Calculated properties

PBEsol on rescaled r2SCAN geometries gives brittle cleavage along a (001) sheet of Cu solutes occupying Mo lattice sites in moly disilicide (I4/mmm, #139) (C11b structure, 2.44 Cu per nm² or 1 per 4 primitive cells of the plane, charge-neutral cell, cleaved between atomic planes 1.33 Å apart, Si-terminated on both sides) (remark: not checked against measurements) a change in relaxed cleavage energy per copper atom (energy of segregation from the crystal to the cleaved surface, negative means embrittlement) of -2.06 eV, a relative change in relaxed cleavage energy compared with the pristine crystal of -15.4 % and a relaxed cleavage energy (sum over both faces) of 4.46 J/m^2.
HSE06 ΔSCF on r2SCAN geometries predicts that a Ga atom (neighbours O at 1.88, 1.90, 1.94 and 1.97 Å; H at 1.74 Å; nearest metal Ga at 2.93 Å; 1.74 Å from the defect) at an O vacancy holding two H (charge 0; as two H on metals; the missing O was bonded to 3 Ga; nearest metals Ga at 1.7 Å, Ga at 1.9 Å, Ga at 2.1 Å, Zn at 2.9 Å and Ga at 3.0 Å) in amorphous Ga-Zn oxide (Ga:Zn = 5:1) (remark: not checked against measurements; a learned potential made the glass) has a core-electron binding energy shift ΔCEBE of Ga 2p from the Ga mean in the defect-free film of -0.01 eV.
DD-RSH-CAM gives B on the As site in ordered AlSb₀.₁₂₅As₀.₈₇₅ (F-43m, #216) (alloy with ordered site occupancy, 4b crystallographic site with 4 adjacent aluminum atoms, 2.48 Å away on average) (remark: a further charge may be stable) a most positive stable charge state of 0.00 e and a lowest thermodynamically stable charge state of -2 e.
r2SCAN on r2SCAN+rVV10 geometries gives a surface Cu atom (bonded to 9 Cu, and to S of the adsorbate; level with the adsorbate-free surface's top heavy atom) beside intact adsorbed SF4 on bare Cu(111) slab (coverage = 1.14/nm2) a Cu Bader charge (ground state) of 0.04 e and a q_Bader(Cu) with the core hole (hole charge included) of 0.52 e.
hybrid DFT (HSE06) gives a pair made of W on the Hf site and La on the Zr site in ordered Hf₀.₅Zr₀.₅O₂ (Pc, #7) (polar orthorhombic phase, Hf and Zr in alternate (001) planes, charge -3, spin 1, about C1 symmetry, nucleus: Zr with 7 O at 2.06 to 2.22 Å, 3.46 Å from the atom with the most spin) (remark: hardly checked against measurements for such a metal; the isotropic part lacks core polarization) an axial hyperfine parameter b of ⁹¹Zr (defined by A∥ = a + 2b) of -0.46 MHz.
r2SCAN on r2SCAN+rVV10 geometries gives a surface Al atom (bonded to 9 Al, and to O of the adsorbate; 0.3 Å above the adsorbate-free surface's top heavy atom) beside intact adsorbed iPrOH on bare Al(111) slab (coverage = 0.91/nm2) an Al Bader charge (ground state) of 0.56 e and a q_Bader(Al) with the core hole (hole charge included) of -0.69 e.
DD-PBE0 on HSE06 geometries predicts that Se on O's site in beta-Ga2O3 (C2/m) (charge +1, spin 1/2, on the O site with 3 Ga at a mean 1.91 Å, about C1 symmetry, nucleus: Ga with 5 O at 1.92 to 2.14 Å and 1 Se at 2.40 Å, 2.4 Å from the atom with the most spin) (remark: this charge is never the stable one) has an e²qQ/h for ⁶⁹Ga of -14.0 MHz and a net spin within the atom's Voronoi cell of 0.000 electrons.
PBEsol on r2SCAN geometries gives the F knock-on in aluminium trifluoride (α-AlF₃, recoil atom with 2 Al neighbours, 176 atoms, 0 K, launched along [0.76 0.24 -1 0.91] at 28° to the nearest bonded neighbour, passing 0.7 Å from the F atom 5.0 Å along the track, one 46.9 eV trajectory) (remark: not checked against measurements) an excess potential energy ΔE_pot over the pristine lattice at the trajectory's highest-energy snapshot of 28.79 eV.